Simulation summary

With ωB97M-V/C-PCM//B3LYP-D4, we obtain for the Si–C cleavage reaction Si(OSiH3)(OH)2–CH3 + 2 HF in water (cluster model of low-k OSG) (3 additional explicit water molecules, 1 M preassociated etchant, associative pathway) (remark: this method missed its lab check) a Gibbs energy barrier at 25 °C (largest rise from the reactants or any minimum reached first) of 180.1 kJ/mol and a log10 of the Eyring rate per bond in s⁻¹ (25 °C, 1 mol/L of preassociated etchant) of -18.8. Calculations on the aqueous oxidation of the Si-Si bond of Si(OH)3-SiH2CH3 (a cluster model of carbon-doped silicon) by H2O2 (explicit solvation by 3 extra H2O, etchant conc. 1 M, nonconcerted oxidation, alternate mechanism to the lowest found) with PBE0-D3(BJ)/SMD//B3LYP-D4 (remark: this method missed its lab check) yield a Gibbs energy barrier at 25 °C (largest rise from the reactants or any minimum reached first) of 91.8 kJ/mol. With r2SCAN-D4/SMD//B3LYP-D4, we obtain for the aqueous oxidation of the Si-Sb bond of SiH2(OH)-SbH2 (a cluster model of antimony-doped silicon) by H2O2 with HCl (3 further explicit waters, etchant at 1 mol/L, its parts already together, multistep oxidation) (remark: this method missed its lab check) a Gibbs energy barrier at 25 °C (largest rise from the reactants or any minimum reached first) of 55.6 kJ/mol and a log10 of the Eyring rate per bond in s⁻¹ (25 °C, 1 mol/L of preassociated etchant) of 3.1. Calculations on HF-induced splitting of Si(OH)2F-OSi(OH)3 (SiO2 model cluster) at its Si–O bond under aqueous conditions (2 additional explicit waters, etchant concentration 1 mol/L, associative mechanism, alternative to the lowest-energy path located) with DLPNO-CCSD(T)/CBS//B3LYP-D4 plus ωB97M-V/SMD solvation (remark: this method missed its lab check) yield a Gibbs energy barrier at 25 °C (largest rise from the reactants or any minimum reached first) of 53.3 kJ/mol. Calculations on Sn–O bond cleavage in Sn(OH)-OSnOH (a cluster model of SnO) by F⁻ in aqueous solution (3 additional explicit water molecules, 1 M etchant, pathway in which the metal first binds the incoming group) with ωB97M-V/SMD//B3LYP-D4 (remark: this method missed its lab check; the metal has fewer neighbors than in many solids, so may react far more easily than its film; the metal may hold too few waters; ωB97M-V's barriers on metals are below measured ones; forms with a further bridge, which can be much lower, were left out) yield a Gibbs energy barrier at 25 °C (largest rise from the reactants or any minimum reached first) of 30.2 kJ/mol and a log10 of the Eyring rate per bond in s⁻¹ (25 °C, 1 mol/L of etchant) of 7.5. With r2SCAN-D4/SMD//B3LYP-D4, we obtain for the aqueous oxidation of the Si-As bond of Si(OH)3-AsH2 (a cluster model of arsenic-doped silicon) by peracetic acid (3 further explicit waters, etchant at 1 mol/L, a second alternative to the lowest path found, multistep oxidation) (remark: this method missed its lab check) a Gibbs energy barrier at 25 °C (largest rise from the reactants or any minimum reached first) of 56.1 kJ/mol. Calculations on OH⁻-induced Si–O bond scission in Si(CH3)(OH)2–OSiH3 (low-k OSG cluster model) in aqueous solution (4 additional explicit H₂O, etchant at 1 mol L⁻¹, associative reaction path) with r2SCAN-D4/SMD//B3LYP-D4 (remark: this method missed its lab check) yield a Gibbs energy barrier at 25 °C (largest rise from the reactants or any minimum reached first) of 65.5 kJ/mol and a log10 of the Eyring rate per bond in s⁻¹ (25 °C, 1 mol/L of etchant) of 1.3. With ωB97M-V/SMD//B3LYP-D4, we obtain for hydrolytic Si–Cl bond cleavage by aqueous acid (H3O⁺) in the Si(SiH3)3–Cl cluster model of halogen-etched Si (no additional explicit H2O molecules, 1 mol/L etchant, direct route without an adduct) (remark: this method missed its lab check; with so few waters the barrier may be far off) a Gibbs energy barrier at 25 °C (largest rise from the reactants or any minimum reached first) of 189.9 kJ/mol, a log10 of the Eyring rate per bond in s⁻¹ (25 °C, 1 mol/L of etchant) of -20.5 and a log10 of the second-order Eyring rate constant per bond in L mol⁻¹ s⁻¹ (25 °C, dilute limit) of -20.5. Calculations on Si–Si hydrolysis of SiH(OH)2-SiH3 (silicon cluster model, aqueous, NH3-assisted) (3 additional explicit H₂O, etchant at 1 mol L⁻¹, associative reaction path) with ωB97M-V/SMD//B3LYP-D4 (remark: this method missed its lab check) yield a Gibbs energy barrier at 25 °C (largest rise from the reactants or any minimum reached first) of 54.1 kJ/mol, a log10 of the Eyring rate per bond in s⁻¹ (25 °C, 1 mol/L of etchant) of 3.3 and a log10 of the second-order Eyring rate constant per bond in L mol⁻¹ s⁻¹ (25 °C, dilute limit) of 3.3. Calculations on the aqueous cleavage of the Ti-O bond of Ti(OH)3-OSi(OH)3 (a cluster model of a silicate of Ti) by HCl (3 further explicit waters, etchant at 1 mol/L, its parts already together, a path on which the metal first binds the new group) with ωB97M-V/C-PCM//B3LYP-D4 (remark: this method missed its lab check; the metal has fewer neighbors than in many solids, so may react far more easily than its film; the metal may hold too few waters; ωB97M-V's barriers on metals are below measured ones; forms with a further bridge, which can be much lower, were left out) yield a Gibbs energy barrier at 25 °C (largest rise from the reactants or any minimum reached first) of 50.5 kJ/mol and a log10 of the Eyring rate per bond in s⁻¹ (25 °C, 1 mol/L of preassociated etchant) of 3.9. With PBE0-D3(BJ)/SMD//B3LYP-D4, we obtain for Si–H oxidation in Si(GeH3)(SiH3)2–H (SiGe cluster model) by H2O2(aq) (+3 explicit H2O, 1 M etchant, 1-step oxidation, alternative to the lowest route found) (remark: this method missed its lab check) a Gibbs energy barrier at 25 °C (largest rise from the reactants or any minimum reached first) of 141.1 kJ/mol. With LC-ωPBE-D3(BJ)/SMD//B3LYP-D4, we obtain for Ge–Si scission in SiGe by F⁻(aq) with NH4⁺(aq) (cluster model: GeH(OH)2-SiH3) (3 additional explicit water molecules, 1 M preassociated etchant, associative pathway) (remark: this method missed its lab check; ωB97M-V's barriers for Ge and SiGe are far above those from measured etch rates) a Gibbs energy barrier at 25 °C (largest rise from the reactants or any minimum reached first) of 155.0 kJ/mol and a log10 of the Eyring rate per bond in s⁻¹ (25 °C, 1 mol/L of preassociated etchant) of -14.4. Calculations on the water-mediated, AcOH-assisted scission of the Si–N bond in Si(NHSiH3)2F–NHSiH3 (silicon nitride cluster model) in aqueous solution (3 additional explicit H₂O, etchant at 1 mol L⁻¹, associative reaction path) with r2SCAN-D4/SMD//B3LYP-D4 (remark: this method missed its lab check; ωB97M-V's Si-N barriers are far below those from measured etch rates) yield a Gibbs energy barrier at 25 °C (largest rise from the reactants or any minimum reached first) of 39.2 kJ/mol and a log10 of the Eyring rate per bond in s⁻¹ (25 °C, 1 mol/L of etchant) of 5.9. Calculations on ZrF3–OZr(OH)3 + H3O⁺(aq) (Zr–O acid hydrolysis, ZrO2 cluster model) (with 3 extra water molecules treated explicitly, 1 mol L⁻¹ etchant, via hydrolysis) with LC-ωPBE-D3(BJ)/SMD//B3LYP-D4 (remark: this method missed its lab check; the metal has fewer neighbors than in many solids, so may react far more easily than its film; the metal may hold too few waters; ωB97M-V's barriers on metals are below measured ones; forms with a further bridge, which can be much lower, were left out) yield a Gibbs energy barrier at 25 °C (largest rise from the reactants or any minimum reached first) of 53.6 kJ/mol and a log10 of the Eyring rate per bond in s⁻¹ (25 °C, 1 mol/L of etchant) of 3.4. Calculations on the oxidation of the Si–H bond in the silicon cluster model Si(SiH3)(OH)2–H by aqueous H2SO5 (3 additional explicit solvent waters, etchant standard state 1 mol/L, etchant pieces together from the start, non-lowest alternative, single-step oxidation) with LC-ωPBE-D3(BJ)/SMD//B3LYP-D4 (remark: this method missed its lab check) yield a Gibbs energy barrier at 25 °C (largest rise from the reactants or any minimum reached first) of 146.7 kJ/mol. With ωB97M-V/SMD//B3LYP-D4, we obtain for the F⁻-induced scission of the Ge–O bond of GeF3-OSi(OH)3 (a model cluster for Ge silicate) in water (3 additional explicit H₂O, etchant at 1 mol L⁻¹, associative reaction path) (remark: this method missed its lab check) a Gibbs energy barrier at 25 °C (largest rise from the reactants or any minimum reached first) of 38.0 kJ/mol and a log10 of the Eyring rate per bond in s⁻¹ (25 °C, 1 mol/L of etchant) of 6.1. Calculations on water-induced Si–Si bond scission in the SiF3-SiH2F cluster model of silicon in aqueous solution (extra explicit H2O: 3, medium: pure water, mechanism: associative) with LC-ωPBE-D3(BJ)/SMD//B3LYP-D4 (remark: this method missed its lab check) yield a Gibbs energy barrier at 25 °C (largest rise from the reactants or any minimum reached first) of 98.1 kJ/mol and a log10 of the Eyring rate per bond in s⁻¹ (25 °C, in pure water) of -4.4. Calculations on the reaction of the OH⁻ anion with AlCl2(H2O)–NH2 (model compound for AlN) that cleaves the Al–N linkage in water (with 3 extra water molecules treated explicitly, 1 mol L⁻¹ etchant, via hydrolysis) with ωB97M-V/C-PCM//B3LYP-D4 (remark: this method missed its lab check; the metal has fewer neighbors than in many solids, so may react far more easily than its film; the metal may hold too few waters; ωB97M-V's barriers on metals are below measured ones) yield a Gibbs energy barrier at 25 °C (largest rise from the reactants or any minimum reached first) of 29.2 kJ/mol and a log10 of the Eyring rate per bond in s⁻¹ (25 °C, 1 mol/L of etchant) of 7.7. With LC-ωPBE-D3(BJ)/SMD//B3LYP-D4, we obtain for the reaction Ge(GeH3)(OH)2-GeH3 + OH⁻ (Ge-Ge cleavage, aqueous, Ge cluster model) (1 extra explicit H2O, etchant concentration 1 mol/L, stepwise via adduct) (remark: this method missed its lab check; with so few waters the barrier may be far off; ωB97M-V's barriers for Ge and SiGe are far above those from measured etch rates) a Gibbs energy barrier at 25 °C (largest rise from the reactants or any minimum reached first) of 64.9 kJ/mol and a log10 of the Eyring rate per bond in s⁻¹ (25 °C, 1 mol/L of etchant) of 1.4. With ωB97M-V/C-PCM//B3LYP-D4, we obtain for the aqueous cleavage of the Ge-Si bond of GeH2(OH)-SiH3 (a cluster model of SiGe) by water (helped by NH3) (3 further explicit waters, etchant at 1 mol/L, an alternative to the lowest path found, associative path) (remark: this method missed its lab check; ωB97M-V's barriers for Ge and SiGe are far above those from measured etch rates) a Gibbs energy barrier at 25 °C (largest rise from the reactants or any minimum reached first) of 126.4 kJ/mol. With r2SCAN-D4/SMD//B3LYP-D4, we obtain for Si-N bond breaking by H2O in the water-solvated SiF3-N(CH3)SiH3 cluster model of SiCN (neat H₂O, 3 added explicit H₂O, associative route other than the lowest-lying one located) (remark: this method missed its lab check; rough, as a constrained structure stands in for a saddle; the vibrations don't confirm a saddle; a structure keeps a stray imaginary mode; ωB97M-V's Si-N barriers are far below those from measured etch rates) a Gibbs energy barrier at 25 °C (largest rise from the reactants or any minimum reached first) of 38.6 kJ/mol. With LC-ωPBE-D3(BJ)/SMD//B3LYP-D4, we obtain for the aqueous cleavage of the Si-Ge bond of SiH2-Ge on an edge of a ten-atom cage cut from silicon and capped with H, as on a (100) face, with Si elsewhere (a cluster model of SiGe) by HF (3 additional explicit waters, etchant concentration 1 mol/L, associative mechanism, alternative to the lowest-energy path located) (remark: this method missed its lab check; ωB97M-V's barriers for Ge and SiGe are far above those from measured etch rates) a Gibbs energy barrier at 25 °C (largest rise from the reactants or any minimum reached first) of 116.9 kJ/mol. Calculations on the edge-site SiH(OH)-Si bond of a Si10 cluster model of H-terminated Si(100), oxidized in water by a H2O2 + NH3 mixture (stepwise oxidation mechanism, with 3 additional explicit waters, etchant as a preformed complex at 1 M) with ωB97M-V/C-PCM//B3LYP-D4 (remark: this method missed its lab check) yield a Gibbs energy barrier at 25 °C (largest rise from the reactants or any minimum reached first) of 56.2 kJ/mol and a log10 of the Eyring rate per bond in s⁻¹ (25 °C, 1 mol/L of preassociated etchant) of 2.9. Calculations on the OH⁻-mediated breaking of the Si–H bond of SiH2(NH2)–H in water (cluster model for H-rich nitride or polysilazane) (3 additional explicit H₂O, etchant at 1 mol L⁻¹, associative reaction path) with ωB97M-V/C-PCM//B3LYP-D4 (remark: this method missed its lab check) yield a Gibbs energy barrier at 25 °C (largest rise from the reactants or any minimum reached first) of 44.4 kJ/mol and a log10 of the Eyring rate per bond in s⁻¹ (25 °C, 1 mol/L of etchant) of 5.0. Calculations on Ge–Ge scission by F⁻ in aqueous media (germanium modeled as the Ge(GeH3)(OH)F–GeH3 cluster) (3 additional explicit H₂O, etchant at 1 mol L⁻¹, associative reaction path) with PBE0-D3(BJ)/SMD//B3LYP-D4 (remark: this method missed its lab check; ωB97M-V's barriers for Ge and SiGe are far above those from measured etch rates) yield a Gibbs energy barrier at 25 °C (largest rise from the reactants or any minimum reached first) of 133.2 kJ/mol and a log10 of the Eyring rate per bond in s⁻¹ (25 °C, 1 mol/L of etchant) of -10.5. Calculations on the aqueous cleavage of the Si-O bond of Si(OH)3-OGe(OH)3 (a cluster model of SiGe's oxide) by F⁻ with NH4⁺ (3 additional explicit water molecules, 1 M preassociated etchant, associative pathway) with PBE0-D3(BJ)/SMD//B3LYP-D4 (remark: this method missed its lab check) yield a Gibbs energy barrier at 25 °C (largest rise from the reactants or any minimum reached first) of 46.7 kJ/mol and a log10 of the Eyring rate per bond in s⁻¹ (25 °C, 1 mol/L of preassociated etchant) of 4.6. Calculations on Si–O bond cleavage in the silicon oxynitride cluster model Si(NH2)2(OH)-OSiH3 by H3PO4 together with H3O⁺ in aqueous solution (microsolvated by 3 additional H2O, c(preassociated etchant) = 1 mol/L, competing associative path, not the lowest path found) with r2SCAN-D4/SMD//B3LYP-D4 (remark: this method missed its lab check; rough, as a constrained structure stands in for a saddle) yield a Gibbs energy barrier at 25 °C (largest rise from the reactants or any minimum reached first) of 47.2 kJ/mol. With ωB97M-V/C-PCM//B3LYP-D4, we obtain for the aqueous cleavage of the Si-O bond of Si(OSi(OH)3)2(OH)-OSi(OH)3 (a cluster model of SiO2) by H3PO4 (3 additional explicit H₂O, etchant at 1 mol L⁻¹, associative reaction path) (remark: this method missed its lab check) a Gibbs energy barrier at 25 °C (largest rise from the reactants or any minimum reached first) of 69.4 kJ/mol and a log10 of the Eyring rate per bond in s⁻¹ (25 °C, 1 mol/L of etchant) of 0.6. Calculations on the SiH3-SiH3 silicon cluster model with its Si-Si bond oxidized by HO2⁻ in aqueous solution (etchant 1 mol dm⁻³, 1 additional explicit solvent water, stepwise oxidation) with LC-ωPBE-D3(BJ)/SMD//B3LYP-D4 (remark: this method missed its lab check; with so few waters the barrier may be far off) yield a Gibbs energy barrier at 25 °C (largest rise from the reactants or any minimum reached first) of 60.9 kJ/mol and a log10 of the Eyring rate per bond in s⁻¹ (25 °C, 1 mol/L of etchant) of 2.1. With PBE0-D3(BJ)/SMD//B3LYP-D4, we obtain for the aqueous cleavage of the Ge-Ge bond of Ge(OH)2-Ge on an edge of a ten-atom cage cut from germanium and capped with H, as on a (100) face (a cluster model of germanium) by HF2⁻ (microsolvated by 3 extra waters, 1 mol/L etchant, direct reaction without forming an adduct, not the most favorable path found) (remark: this method missed its lab check; ωB97M-V's barriers for Ge and SiGe are far above those from measured etch rates) a Gibbs energy barrier at 25 °C (largest rise from the reactants or any minimum reached first) of 114.6 kJ/mol. With ωB97M-V/SMD//B3LYP-D4, we obtain for the reaction of the OH⁻ anion with SiF3–OSi(OH)3 (model compound for SiO2) that cleaves the Si–O linkage in water (1 extra explicit H2O, etchant concentration 1 mol/L, stepwise via adduct) (remark: this method missed its lab check; with so few waters the barrier may be far off) a Gibbs energy barrier at 25 °C (largest rise from the reactants or any minimum reached first) of 88.6 kJ/mol and a log10 of the Eyring rate per bond in s⁻¹ (25 °C, 1 mol/L of etchant) of -2.7. With PBE0-D3(BJ)/SMD//B3LYP-D4, we obtain for H2PO4⁻-mediated Si–N bond breaking in the Si(NHSiH3)F2-NHSiH3 cluster model of silicon nitride in water (3 additional explicit waters, etchant concentration 1 mol/L, associative mechanism, alternative to the lowest-energy path located) (remark: this method missed its lab check; ωB97M-V's Si-N barriers are far below those from measured etch rates) a Gibbs energy barrier at 25 °C (largest rise from the reactants or any minimum reached first) of 43.3 kJ/mol.